DFT results

Within DFT (r2SCAN), monoclinic Ba₃Ag₃AuIn₂ (space group Cm) is found to have a formation energy from the elements of -0.45 eV atom⁻¹.

trigonal SrLaCu₂Sb₂ (space group P-3m1) was studied in SG4 (remark: doubtful: it includes the strain energy of another functional's geometry), where its formation energy from the elements equals -0.75 eV atom⁻¹.

tetragonal SrCuNiP₂ (space group I-4m2) was studied in DFT-LDA (remark: doubtful: it includes the strain energy of another functional's geometry), where its formation energy from the elements equals -0.76 eV atom⁻¹.

Within MS2, monoclinic Ba₂CaB₂S₆ (space group C2/m) (remark: doubtful: it includes the strain energy of another functional's geometry) is found to have a formation energy from the elements of -1.53 eV atom⁻¹.

Zr5Se4 (space group I4/m) was studied in r²SCAN+SOC (remark: doubtful: it includes the strain energy of another functional's geometry), where its formation energy from the elements equals -1.29 eV atom⁻¹.

Within AM05, tetragonal LaAuO (space group P4/nmm) (remark: doubtful: it includes the strain energy of another functional's geometry) is found to have a formation energy from the elements of -2.14 eV atom⁻¹.

Within r²SCAN+D3(BJ)-ATM+SOC, Ba2SrCa (space group P4mm) (remark: doubtful: it includes the strain energy of another functional's geometry) is found to have a formation energy from the elements of 0.02 eV atom⁻¹.

orthorhombic Zr₃Ir₂NiZnAl₂ (space group Amm2) was studied in MACE-MPA-0 (machine-learned potential), where its formation energy from the elements equals -0.77 eV atom⁻¹.

Within vdW-DF2, a sheet of ZrSnSe4 (space group P2/c) (1 layer) is found to have a formation energy from the elements of -0.70 eV atom⁻¹.

Within hybrid DFT (HSE06), hexagonal LaCl3 (space group P63/m) is found to have a formation energy from the elements of -2.62 eV atom⁻¹. In the lab, LaCl3 (P63/m) shows a formation enthalpy of -253.1 kcal/mol, or -2.744 eV/atom (298 K).

Within r²SCAN+SOC, monoclinic La₂PdZn (space group P2₁/m) (remark: doubtful: it includes the strain energy of another functional's geometry) is found to have a formation energy from the elements of -0.56 eV atom⁻¹.

WInO4 (space group P21/c) was studied in hybrid DFT (HSE06) (remark: doubtful: it includes the strain energy of another functional's geometry), where its formation energy from the elements equals -1.76 eV atom⁻¹.

YSc4In2N7 (space group C2/m) was studied in DFT (PBEsol), where its formation energy from the elements equals -1.37 eV atom⁻¹.

Within DFT (r2SCAN), MoIr2Co (space group I4/mmm) is found to have a formation energy from the elements of -0.20 eV atom⁻¹.

Within hybrid DFT (HSE06), orthorhombic SrScCuTe₃ (space group Cmcm) is found to have a formation energy from the elements of -1.33 eV atom⁻¹.

tetragonal Zr₈Si (space group I4/mmm) was studied in DFT (r2SCAN), where its formation energy from the elements equals -0.15 eV atom⁻¹.

Within DFT (r2SCAN), hexagonal LaAu₃ (space group P6₃/mmc) is found to have a formation energy from the elements of -0.74 eV atom⁻¹.

monoclinic ordered W₀.₅Mo₀.₅PSb (space group Cm) was studied in DFT (r2SCAN), where its formation energy from the elements equals -0.15 eV atom⁻¹.

Ba2Ag (space group P-3m1) was studied in DFT (PBEsol), where its formation energy from the elements equals -0.08 eV atom⁻¹.

orthorhombic Al₄In₂PSb₅ (space group Aem2) was studied in MACE-MPA-0+D3(BJ) (machine-learned potential), where its formation energy from the elements equals -0.11 eV atom⁻¹.

monoclinic ordered BaGeAs₀.₅P₁.₅ (space group C2) was studied in PBEsol+D3(BJ), where its formation energy from the elements equals -0.64 eV atom⁻¹.

Within DFT (PBEsol), tetragonal CdZn₂STe₂ (space group I-4m2) is found to have a formation energy from the elements of -0.46 eV atom⁻¹.

Within DFT (PBEsol), monoclinic Ba₂SrMg₂As₄ (space group C2/m) is found to have a formation energy from the elements of -1.01 eV atom⁻¹.

Within SevenNet-l3i5 (machine-learned potential), cubic Ti₄SnTe₈ (space group F-43m) is found to have a formation energy from the elements of -0.63 eV atom⁻¹.